Q: What does HSE06 give for the antimony–vacancy pair (E center) in Ge (μ_tot(q = 0) = 1 μB, μ_tot(q = -1) = 2 μB) (remark: the spin is unsure; depends on the cell's size; such values missed their lab check)?
A: The energy released on relaxing charge state 0 from the equilibrium geometry of charge state -1 to its own is 0.03 eV, the Huang–Rhys S of the final charge state 0 after a vertical transition at the geometry of charge state -1 is 5.0, the effective mode energy in charge state 0, one-dimensional 0/-1 configuration coordinate is 6 meV, the energy released on relaxing charge state -1 from the equilibrium geometry of charge state 0 to its own is 0.08 eV, the Huang–Rhys S of the final charge state -1 after a vertical transition at the geometry of charge state 0 is 10 and the effective mode energy in charge state -1, one-dimensional 0/-1 configuration coordinate is 8 meV.

Q: What does DD-r2SCAN give for a zinc atom occupying a lanthanum lattice site in hexagonal La2O3 [#164] (μ_tot(q = -1) = 0 μB, μ_tot(q = -2) = 1 μB) (remark: one charge is never the lowest (negative U); from an extrapolated curve; such values missed their lab check)?
A: The energy released on relaxing charge state -2 from the equilibrium geometry of charge state -1 to its own is 1.19 eV.

Task: estimate the r2SCAN result for a rhodium atom occupying a hafnium lattice site in m-HfO2 (μ_tot(q = -4) = 1 μB, μ_tot(q = -5) = 0 μB) (remark: one charge is never the lowest (negative U); such values missed their lab check).
Answer: energy released on relaxing charge state -4 from the equilibrium geometry of charge state -5 to its own 0.99 eV, Huang–Rhys S of the final charge state -4 after a vertical transition at the geometry of charge state -5 40, effective mode energy in charge state -4, one-dimensional -4/-5 configuration coordinate 19 meV, energy released on relaxing charge state -5 from the equilibrium geometry of charge state -4 to its own 1.23 eV, Huang–Rhys S of the final charge state -5 after a vertical transition at the geometry of charge state -4 54 and effective mode energy in charge state -5, one-dimensional -4/-5 configuration coordinate 19 meV

Q: What does HSE06 give for C on Si's site next to Zn on Si's site in diamond cubic Si [Fd-3m] (net spin 1 μB at charge -1 and 0 μB at charge -2) (remark: such values missed their lab check)?
A: The energy released on relaxing charge state -1 from the equilibrium geometry of charge state -2 to its own is 0.14 eV, the Huang–Rhys S of the final charge state -1 after a vertical transition at the geometry of charge state -2 is 6.2, the effective mode energy in charge state -1, one-dimensional -1/-2 configuration coordinate is 23 meV, the energy released on relaxing charge state -2 from the equilibrium geometry of charge state -1 to its own is 0.18 eV, the Huang–Rhys S of the final charge state -2 after a vertical transition at the geometry of charge state -1 is 6.6 and the effective mode energy in charge state -2, one-dimensional -1/-2 configuration coordinate is 27 meV.

Task: estimate the HSE06 result for Li on Zn's site next to a vacancy of O in InGaZnO4 [P2/m] (with its cations ordered, on the O site with 3 In + 1 Zn neighbours at a mean 2.12 Å, net spin 0 μB at charge +1 and 1 μB at charge 0, in a metastable form at charge +1) (remark: one charge is never the lowest (negative U); such values missed their lab check).
Answer: energy released on relaxing charge state +1 from the equilibrium geometry of charge state 0 to its own 1.00 eV, Huang–Rhys S of the final charge state +1 after a vertical transition at the geometry of charge state 0 40, effective mode energy in charge state +1, one-dimensional +1/0 configuration coordinate 20 meV, effective mode energy in charge state 0, one-dimensional +1/0 configuration coordinate 20 meV and PL band width W(0 K) for hole capture by the 0 state 0.44 eV

Task: estimate the r2SCAN result for Au on Si's site in alpha-quartz SiO2 [P3221] (net spin 2 μB at charge +1 and 1 μB at charge 0) (remark: such values missed their lab check).
Answer: energy released on relaxing charge state 0 from the equilibrium geometry of charge state +1 to its own 0.70 eV

Task: estimate the HSE06 result for a ruthenium interstitial defect in alpha-Al2O3 (net magnetization 1 μB (q = +3), 0 μB (q = +2), metastable geometry for q = +3) (remark: such values missed their lab check).
Answer: energy released on relaxing charge state +3 from the equilibrium geometry of charge state +2 to its own 1.09 eV, Huang–Rhys S of the final charge state +3 after a vertical transition at the geometry of charge state +2 12, effective mode energy in charge state +3, one-dimensional +3/+2 configuration coordinate 79 meV, energy released on relaxing charge state +2 from the equilibrium geometry of charge state +3 to its own 1.11 eV, Huang–Rhys S of the final charge state +2 after a vertical transition at the geometry of charge state +3 13 and effective mode energy in charge state +2, one-dimensional +3/+2 configuration coordinate 80 meV

Q: What does r2SCAN give for a fluorine atom occupying a carbon lattice site in 4H-SiC (k-type C site, M = 0 μB (q = +3), M = 1 μB (q = +2), metastable structure at q = +3) (remark: one charge is never the lowest (negative U); such values missed their lab check)?
A: The energy released on relaxing charge state +3 from the equilibrium geometry of charge state +2 to its own is 0.69 eV, the Huang–Rhys S of the final charge state +3 after a vertical transition at the geometry of charge state +2 is 20, the effective mode energy in charge state +3, one-dimensional +3/+2 configuration coordinate is 31 meV, the energy released on relaxing charge state +2 from the equilibrium geometry of charge state +3 to its own is 0.37 eV, the Huang–Rhys S of the final charge state +2 after a vertical transition at the geometry of charge state +3 is 9.7 and the effective mode energy in charge state +2, one-dimensional +3/+2 configuration coordinate is 31 meV.

Task: estimate the r2SCAN with HSE06 band edges result for a chromium atom occupying a boron lattice site in cubic BAs (remark: unreliable, as a larger cell changes the relaxation energy greatly; this method missed its lab check on levels).
Answer: lattice relaxation energy for electron capture by the +1 charge state 0.21 eV and mean phonon energy E_ph for capture of an electron by the +1 charge state 36 meV

Task: estimate the DD-r2SCAN result for a molybdenum interstitial defect in GaN (net magnetization 2 μB (q = +4), 3 μB (q = +3), metastable geometry for q = +4) (remark: such values missed their lab check).
Answer: energy released on relaxing charge state +4 from the equilibrium geometry of charge state +3 to its own 0.75 eV, Huang–Rhys S of the final charge state +4 after a vertical transition at the geometry of charge state +3 21, effective mode energy in charge state +4, one-dimensional +4/+3 configuration coordinate 31 meV, energy released on relaxing charge state +3 from the equilibrium geometry of charge state +4 to its own 0.90 eV, Huang–Rhys S of the final charge state +3 after a vertical transition at the geometry of charge state +4 25 and effective mode energy in charge state +3, one-dimensional +4/+3 configuration coordinate 32 meV

Task: estimate the HSE06 result for a niobium atom occupying a silicon lattice site in beta-Si3N4 [#176] (μ_tot(q = -2) = 1 μB, μ_tot(q = -3) = 0 μB) (remark: one charge is never the lowest (negative U); such values missed their lab check).
Answer: energy released on relaxing charge state -2 from the equilibrium geometry of charge state -3 to its own 1.95 eV and energy released on relaxing charge state -3 from the equilibrium geometry of charge state -2 to its own 0.95 eV

Q: What does DD-r2SCAN give for a silver atom occupying a titanium lattice site in rutile TiO2 (μ_tot(q = +1) = 0 μB, μ_tot(q = 0) = 1 μB) (remark: the same atoms are lower as another defect; depends on the cell's size; such values missed their lab check)?
A: The energy released on relaxing charge state +1 from the equilibrium geometry of charge state 0 to its own is 0.77 eV, the Huang–Rhys S of the final charge state +1 after a vertical transition at the geometry of charge state 0 is 15, the effective mode energy in charge state +1, one-dimensional +1/0 configuration coordinate is 43 meV, the energy released on relaxing charge state 0 from the equilibrium geometry of charge state +1 to its own is 0.87 eV, the Huang–Rhys S of the final charge state 0 after a vertical transition at the geometry of charge state +1 is 16 and the effective mode energy in charge state 0, one-dimensional +1/0 configuration coordinate is 46 meV.

Task: estimate the r2SCAN result for an indium vacancy defect in c-In2O3 (In site type: 6 × O at mean 2.19 Å, spin polarization 3 μB at q = +2 and 2 μB at q = +1) (remark: the same atoms are lower as another defect; the spin is unsure; one charge would lose its carrier to a band; from an extrapolated curve; such values missed their lab check).
Answer: energy released on relaxing charge state +2 from the equilibrium geometry of charge state +1 to its own 0.35 eV and Huang–Rhys S of the final charge state +2 after a vertical transition at the geometry of charge state +1 10

Task: estimate the DD-r2SCAN result for a silver atom occupying a gallium lattice site in β-Ga2O3 [#12] (Ga site type: 6 × O at mean 2.00 Å, spin polarization 2 μB at q = 0 and 1 μB at q = -1) (remark: such values missed their lab check).
Answer: energy released on relaxing charge state 0 from the equilibrium geometry of charge state -1 to its own 1.03 eV, Huang–Rhys S of the final charge state 0 after a vertical transition at the geometry of charge state -1 21, effective mode energy in charge state 0, one-dimensional 0/-1 configuration coordinate 42 meV, energy released on relaxing charge state -1 from the equilibrium geometry of charge state 0 to its own 1.08 eV, Huang–Rhys S of the final charge state -1 after a vertical transition at the geometry of charge state 0 25 and effective mode energy in charge state -1, one-dimensional 0/-1 configuration coordinate 38 meV

Q: What does HSE06 give for a carbon atom occupying a silicon lattice site paired with a silicon vacancy defect in zinc-blende SiGe (chemically ordered alloy, total spin moment of 1 μ_B in the +1 charge state and 0 μ_B in the 0 charge state) (remark: the same atoms are lower as another defect; the spin is unsure; may be a broken-symmetry spin state; such values missed their lab check)?
A: The energy released on relaxing charge state +1 from the equilibrium geometry of charge state 0 to its own is 0.12 eV, the Huang–Rhys S of the final charge state +1 after a vertical transition at the geometry of charge state 0 is 14, the effective mode energy in charge state +1, one-dimensional +1/0 configuration coordinate is 9 meV, the energy released on relaxing charge state 0 from the equilibrium geometry of charge state +1 to its own is 0.12 eV, the Huang–Rhys S of the final charge state 0 after a vertical transition at the geometry of charge state +1 is 13 and the effective mode energy in charge state 0, one-dimensional +1/0 configuration coordinate is 9 meV.

Q: What does DD-r2SCAN give for a tellurium atom occupying an oxygen lattice site in monoclinic ZrO2 (O site type: 3 × Zr at mean 2.09 Å, spin polarization 0 μB at q = 0 and 1 μB at q = -1) (remark: such values missed their lab check)?
A: The energy released on relaxing charge state 0 from the equilibrium geometry of charge state -1 to its own is 0.92 eV, the Huang–Rhys S of the final charge state 0 after a vertical transition at the geometry of charge state -1 is 21, the effective mode energy in charge state 0, one-dimensional 0/-1 configuration coordinate is 37 meV and the effective mode energy in charge state -1, one-dimensional 0/-1 configuration coordinate is 33 meV.